Simulation summary

Formula & Space group & Case & Functional & Remark & Result \\
\hline
MgSn$_3$O$_4$ & I4mm, #107 & - & rev-vdW-DF2 & doubtful: differences from other cells or methods may come from unequal k-meshes, smearings or other settings & orientationally averaged effective hole mass (harmonic average) 0.991 m₀ \\
MgZrSi2O7 & C2 & - & PBE0 & - & calculated maximum gap around the Fermi energy 7.065 eV; calculated energy separation between the highest filled and lowest empty states 7.065 eV \\
Tl$_2$Se$_2$O$_5$ & P1, #1 & neutral Tl vacancy (5-fold site), 27-atom cell, chemical potentials of the pure elements & LDA & doubtful: it includes the strain energy of another functional's geometry & defect formation energy 2.3 eV \\
Zr$_7$TiN$_8$ & P4/mmm, #123 & neutral N vacancy (site 4 of 4), 32 atoms per supercell & r2SCAN & - & D(E) averaged from about 0.4 eV below to about 0.4 eV above E$_F$ 0.372 states/eV per atom \\
In$_2$Al$_5$P$_5$As$_2$ & R3m, #160 & neutral P self-interstitial, 42-atom cell, chemical potentials of the pure elements & HSE06 & doubtful: it includes the strain energy of another functional's geometry & defect formation energy 2.9 eV \\
V$_2$MoMn & P4/mmm, #123 & Cu atom occupying a Mn lattice site, sublattice concentration 1/8 & HSE06 & - & D(E) averaged from about 0.4 eV below to about 0.4 eV above E$_F$ 0.483 states/eV per atom \\
silver aluminum disulfide & P3m1, #156 & Sn atom occupying a S lattice site (4-fold site), sublattice concentration 1/18 & PBEsol+SOC & - & M$_{tot}$ per cell 0.005 μ_B; largest on-site spin moment 0.000 μ_B \\
L12 TiPd$_3$ & Pm$\bar{3}$m, #221 & Ag atom occupying a Pd lattice site, sublattice concentration 1/24 & r2SCAN & - & ΔE$_{sub}$ 1.4 eV \\
LaSnO & - & (100)-oriented slab, film thickness ~10 Å, plane indexed on the ordered lattice, Gd replacing the outermost La atoms & PBEsol+U & - & net magnetic moment μ 0.9 μB/atom \\
SrRuSn$_3$ & I4mm, #107 & Ga atom occupying a Sn lattice site (6-fold site), sublattice concentration 1/15 & r2SCAN & doubtful: the cells may differ in a second way, such as a distortion that only some of them made, so their differences needn't come from the stated change & D(E) averaged from about 0.4 eV below to about 0.4 eV above E$_F$ 0.543 states/eV per atom \\
MgSc$_2$Zn & P4mm, #99 & (110) surface plane, 6.6 Å thin film & r2SCAN & - & surface formation energy 1.1 J m-2 \\
FePt4 & I4/m & (110) surface, 13.0 Å film & HSE06 & - & calculated E$_{gap}$ 0.0 eV \\
CaRhGa$_3$ & I4mm, #107 & - & r2SCAN & - & a 4.226 Å; lattice parameter c 10.67 Å \\
La2ReO5 & I4/m & (100) surface, 8.9 Å film & PBEsol & - & mean nearest-neighbor separation 2.067 Å; slab thickness d between the centres of the outermost atoms 7.514 Å; minimum distance between any two atoms 1.822 Å \\
Rb$_3$WO$_3$F$_3$ & R3, #146 & - & PBEsol & - & a 6.441 Å; lattice parameter c 15.78 Å \\
Au$_6$CuAl$_2$ & Fmmm, #69 & - & PBEsol & - & D(E) averaged from about 0.4 eV below to about 0.4 eV above E$_F$ 0.301 states/eV per atom \\
Pd$_2$MnTe$_4$ & I4$_1$/amd, #141 & Sb atom occupying a Te lattice site, sublattice concentration 1/16 & r2SCAN & - & D(E) averaged from about 0.4 eV below to about 0.4 eV above E$_F$ 0.594 states/eV per atom; spin polarization near the Fermi level -13.55 %; M$_{tot}$ per cell 12.56 μ_B; largest on-site spin moment 3.683 μ_B \\
Ta$_3$MoAsP$_3$ & Amm2, #38 & vanadium atom occupying a Mo lattice site, with 25% vanadium & LDA & - & D(E) averaged from about 0.4 eV below to about 0.4 eV above E$_F$ 0.315 states/eV per atom \\
CaMgScIn & F$\bar{4}$3m, #216 & Zr atom occupying a Sc lattice site, sublattice concentration 1/8 & r2SCAN & - & ΔE$_{sub}$ 0.8 eV \\
Ta2WN3 & P31m & Mo substituting for Ta, 1 in 12 & PBEsol & doubtful: the cells may differ in a second way, such as a distortion that only some of them made, so their differences needn't come from the stated change & D(E) averaged from about 0.4 eV below to about 0.4 eV above E$_F$ 0.415 states/eV per atom \\
BaInSb & Pnma, #62 & Si atom occupying a Sb lattice site, sublattice concentration 1/8 & r²SCAN+D3(BJ)-ATM+SOC & doubtful: it includes the strain energy of another functional's geometry & ΔE$_{sub}$ 1.5 eV \\
W$_2$Se$_3$Te & Pmm2, #25 & neutral W vacancy (site 4 of 4), 24-atom cell, chemical potentials of the pure elements & r²SCAN+rVV10 & - & defect formation energy 3.8 eV \\
Sc3Co2Pd & P4/mmm & - & PBEsol+DMFT & - & calculated E$_{gap}$ 0.0 eV \\
Ti3N & R-3c & neutral Ti interstitial, 32-atom cell, Ti-rich & HSE06 & doubtful: it includes the strain energy of another functional's geometry & defect formation energy 4.6 eV \\
Cs$_4$RuO$_4$ & C2/m, #12 & - & MACE-MPA-0 (machine-learned potential) & without LO-TO splitting & ω$_{max}$(Γ) 593 cm-1 \\
CaRh$_4$P$_3$ & P4/mmm, #123 & neutral Rh vacancy, 32-atom cell, chemical potentials of the pure elements & SCAN & doubtful: it includes the strain energy of another functional's geometry & defect formation energy 1.8 eV \\
Hf3Au5 & P4/mmm & neutral Au vacancy (site 2 of 3), 32-atom cell & r2SCAN & - & avg. 1NN radial relaxation around the defect (+ outward, − inward) -0.086 Å; maximum atomic displacement in the host lattice 0.419 Å \\
Ta$_5$Sb$_4$ & I4/m, #87 & (001) surface plane, 5.3 Å thin film & PBEsol & - & vacuum work function 4.5 eV \\
NaLiNb$_2$Se$_4$ & P$\bar{3}$m1, #164 & - & PET-MAD-S 1.6 (machine-learned potential) & without LO-TO splitting & ω$_{max}$(Γ) 309 cm-1 \\
L12 Pd$_3$Sn & Pm$\bar{3}$m, #221 & Au atom occupying a Sn lattice site, with 6.25% gold & r2SCAN & - & a 4.000 Å; relative change in volume per atom -0.092 % \\
Ni$_6$BSi$_2$ & P31m, #157 & - & r2SCAN & - & D(E) averaged from about 0.4 eV below to about 0.4 eV above E$_F$ 0.463 states/eV per atom \\
Ag$_2$AuGaF$_6$ & C2/m, #12 & (010) surface plane, 17.1 Å thin film & r2SCAN & - & surface formation energy 0.3 J m-2 \\